First-principles data

Formula, Case, Theory, Remark, Gibbs energy of the reactant complex relative to the separated reactants (25 °C) [kJ/mol], "Gibbs energy of the first transition state relative to the separated reactants (Si-F forms, 25 °C) [kJ/mol]", "Gibbs energy of the first intermediate relative to the separated reactants (adduct, 25 °C) [kJ/mol]", "Gibbs energy of the second transition state relative to the separated reactants (Si-Ge breaks, 25 °C) [kJ/mol]", "Gibbs energy of the second intermediate relative to the separated reactants (with the bond broken and a new group on the center, 25 °C) [kJ/mol]", "Gibbs energy of the third transition state relative to the separated reactants (H transfer, 25 °C) [kJ/mol]"
cleavage of the Si–Ge bond by aqueous F⁻ in the Si(OH)₂F-GeH₃ cluster model of SiGe, "associative attack at 1 molar etchant, with 3 more water molecules included explicitly", ωB97M-V/C-PCM//B3LYP-D4, this method missed its lab check, 5.8, 16.0, -6.5, 17.7, -9.6, -4.5